Computed values

Formula & Space group & Case & Theory & Result \\
\hline
SrBeSbH & P3m1 & (11-20) surface, 8.4 Å film & MS-PBEl & electron affinity (EA) 2.81 eV \\
MnYSiN (100) surface & P4/nmm & slab thickness = 7.2 Å & vdW-DF2 & density of states within about 0.2 eV of the Fermi energy 0.617 states/eV per atom; degree of spin polarisation around E$_{F}$ -16.91 %; largest local spin magnetic moment μ$_{spin}$ 2.367 Bohr magnetons \\
Hg$_{3}$SeTe$_{2}$ (100) surface & I$\bar{4}$m2 & slab thickness = 4.5 Å & rSCAN & IP 5.27 eV \\
CoNiCu2 & P3m1 & neutral Cu vacancy (next to 3 Co and 9 Cu), 36-atom cell & r2SCAN & mean outward NN displacement Δr around the defect -0.027 Å; largest displacement of a host atom 0.035 Å \\